## Hg1 K1 Pu1 S3 (space group Cmcm, orthorhombic)
r²SCAN+rVV10 results
electron DOS effective mass: 5.4 m_0
effective density of states in the conduction band at 300 K: 3.2e+20 cm^-3
CB1–CB2 separation within the CBM spin channel: 0.07 eV
energy separation to the opposite-spin conduction band minimum: 0.17 eV
effective mass of a hole (m*_h): 4.5 m_0
m_dh*: 2.7 m_0

## C6H2N6O2 (space group P21/c)
r²SCAN+rVV10 results
electron DOS effective mass: 23 m_0
effective density of states in the conduction band at 300 K: 2.7e+21 cm^-3
energy offset of the second conduction band from the first: 0.00 eV
effective mass of a hole (m*_h): 7.2 m_0
m_dh*: 13 m_0
effective density of states in the valence band at 300 K: 1.2e+21 cm^-3